First-principles data

r2SCANh gives orthorhombic MgSn2O5 in Cmcm, #63 a magnetic moment of 0.00 μ_B/atom. r2SCAN+rVV10 gives B1 TbTe (remark: 4f moments left out) a magnetic moment of 0.00 μ_B/atom. r2SCAN predicts that triclinic Ca4OsN4 in P-1, #2 has a magnetic moment of 0.00 μ_B/atom. HSE06+D3 predicts that monoclinic InBrF2 in C2/m, #12 has a magnetic moment of 0.00 μ_B/atom. r2SCAN predicts that beta-NaGaO2 has a magnetic moment of 0.00 μ_B/atom. r2SCAN+rVV10 gives AgIn5Te4S4 in P-42m a magnetic moment of 0.00 μ_B/atom. r2SCAN predicts that tetragonal Ti4WN4 in I4/m, #87 has a magnetic moment of 0.00 μ_B/atom. r2SCAN predicts that hexagonal SrSb4O11 in P6322, #182 has a magnetic moment of 0.00 μ_B/atom. r2SCAN predicts that trigonal CsAl(SeO4)2 in P-3, #147 has a magnetic moment of 0.00 μ_B/atom. PBEsol predicts that orthorhombic La4GeTe3 in Cmmm, #65 has a magnetic moment of 0.00 μ_B/atom. HSE06 gives Rb2KMoCl6 in Fm-3m a magnetic moment of 0.00 μ_B/atom. r2SCAN+rVV10 gives tetragonal Nb3B2 in P4/mbm, #127 a magnetic moment of 0.00 μ_B/atom.